Formula	Space group	Functional	Volume per atom [Å3/atom]
Zr3UN4	No. 166	r²SCAN	12.7
CoSbSe2S	No. 62	r²SCAN+rVV10	20.6
InLuK2Br6	No. 7	r²SCAN+rVV10	33.7
NiGeSe	No. 29	GGA-PBE	16.6
NaGeAsO5	No. 15	GGA-PBEsol	11.0
CrMnP8	P1	r²SCAN+rVV10	14.8
BHF2	No. 152	optB86b-vdW	12.8
UK2Cl6	No. 139	r²SCAN+rVV10	32.0